Computed values

According to HSE06, La5YAu4In2 [I4mm] has a formation energy of -0.74 eV per atom.
At the r2SCAN level, ScNb2Zn6 [P6/mmm] shows a formation energy of -0.18 eV per atom.
At the SevenNet-l3i5 (machine-learned potential) level, Pt2Ge [P6_3/mmc] (remark: doubtful: it relaxed to a cell whose proportions differ from the given one's by over 8%) shows a formation energy of -0.31 eV per atom.
According to RPA@PBEsol, Fe2SnGe [Fm-3m] (remark: doubtful: it includes the strain energy of another functional's geometry) has a formation energy of 0.26 eV per atom.
According to LAK, Ti2RhPtGa2 [P-6m2] (remark: doubtful: it includes the strain energy of another functional's geometry) has a formation energy of -0.78 eV per atom.
At the PET-OMat-S+D3(BJ) (machine-learned potential) level, BeCdZnTe2Se [C2] shows a formation energy of -0.40 eV per atom.
At the HSE06 level, Al6PAs2Sb3 [P3m1] (remark: doubtful: it includes the strain energy of another functional's geometry) shows a formation energy of -0.42 eV per atom.
At the rev-vdW-DF2 level, Sr3BN3 [P4/mmm] (remark: doubtful: it includes the strain energy of another functional's geometry) shows a formation energy of -1.08 eV per atom.
At the PBEsol level, KLi6BiO6 [R-3m] shows a formation energy of -1.77 eV per atom.
According to r2SCAN, K2RbYI6 [R3] has a formation energy of -1.82 eV per atom.
At the PBEsol level, YCuS2 [R-3m] shows a formation energy of -1.30 eV per atom.
According to rSCAN, GaBrI2 [Cm] (remark: doubtful: it includes the strain energy of another functional's geometry) has a formation energy of -0.85 eV per atom.
At the PET-OMAD-S (machine-learned potential) level, CaGeP2 [I-42d] shows a formation energy of -0.53 eV per atom.
According to PBEsol, In5SnBiSb2Te [P1] has a formation energy of -0.05 eV per atom.
According to PBEsol, SrBaAgBi [F-43m] has a formation energy of -0.64 eV per atom.
At the PET-OMAD-S (machine-learned potential) level, ScAg2Sb [P4/mmm] shows a formation energy of -0.40 eV per atom.